Calculated properties

[PET-OMAD-S (machine-learned potential)] Mo2SeTe3, atomically thin sheet, uniaxial strain εyy = +1%, y in-plane and ⊥ shortest lattice vector: energy relative to the unstrained cell = 0.942 meV/atom, uniaxial stress, positive in tension = 0.883 N/m
[MACE-MPA-0 (machine-learned potential)] Rh3Si2 in P-3m1, No. 164, -1.5% (10-10) biaxial strain: energy relative to the unstrained cell = 6.276 meV/atom, mean in-plane stress, positive in tension = -4.857 GPa
[PET-OMat-S (machine-learned potential)] TaNbC2 in P-6m2, No. 187, +1.2% (11-20) biaxial strain: energy relative to the unstrained cell = 5.618 meV/atom, mean in-plane stress, positive in tension = 6.432 GPa
[DFT (PBE)] Ba2SrTi3O9 in Pmm2, No. 25, -0.5% [100] uniaxial strain: energy relative to the unstrained cell = 0.192 meV/atom, uniaxial stress, positive in tension = -0.935 GPa
[PET-OMat-S (machine-learned potential)] W5Mo2 in Fmmm, No. 69, +1.5% (001) biaxial strain: energy relative to the unstrained cell = 10.63 meV/atom, mean in-plane stress, positive in tension = 6.831 GPa
[MACE-MPA-0 (machine-learned potential)] niobium(IV) oxide in I41/a, No. 88, +1.5% (001) biaxial strain: energy relative to the unstrained cell = 4.315 meV/atom, mean in-plane stress, positive in tension = 3.764 GPa
[Stillinger-Weber (force field)] CdHgSe2 in R3m, No. 160, -1% (0001) biaxial strain: energy relative to the unstrained cell = 1.768 meV/atom, mean in-plane stress, positive in tension = -1.029 GPa
[PET-OMAD-S (machine-learned potential)] aluminium hydride in R-3c, No. 167, -0.75% (10-10) biaxial strain: energy relative to the unstrained cell = 0.253 meV/atom, mean in-plane stress, positive in tension = -0.729 GPa
[GFN1-xTB (tight binding)] Ge3Si5 in Cm, +3% biaxial strain in the (100) plane, other dimensions held: energy relative to the unstrained cell = 21.45 meV/atom, mean in-plane stress, positive in tension = 4.378 GPa
[PET-OMat-S (machine-learned potential)] CsCl-type cobalt monoaluminide, -2% (001) biaxial strain: energy relative to the unstrained cell = 7.091 meV/atom, mean in-plane stress, positive in tension = -4.868 GPa
[DFT (PBE)] BaAg2ZrTe4 in Cmm2, +2% uniaxial strain along [100]: energy relative to the unstrained cell = 1.145 meV/atom, uniaxial stress, positive in tension = 0.517 GPa
[PW91] InAl3O6 in Cm, No. 8, ε_biax = +1% in the (001) plane, all other strains zero (remark: doubtful: it includes the strain energy of another functional's geometry): energy relative to the unstrained cell = 2.622 meV/atom
[DFT (PBE)] SnGeO4 in Cmmm, No. 65, +1.5% [001] uniaxial strain: energy relative to the unstrained cell = 2.129 meV/atom, uniaxial stress, positive in tension = 3.880 GPa
[EAM (force field)] PtAgCuAl in Pmmm, No. 47, +0.5% [010] uniaxial strain (remark: doubtful: it relaxed to a cell whose proportions differ from the given one's by over 8%): energy relative to the unstrained cell = 0.108 meV/atom, uniaxial stress, positive in tension = 0.467 GPa
[SevenNet-l3i5 (machine-learned potential)] SnSiO4 in C2221, +2.4% uniaxial strain along [100]: energy relative to the unstrained cell = 0.515 meV/atom, uniaxial stress, positive in tension = 0.392 GPa
[DFT (PBE)] zinc-blende cadmium(II) telluride, -2.4% (001) biaxial strain: energy relative to the unstrained cell = 5.524 meV/atom, mean in-plane stress, positive in tension = -0.966 GPa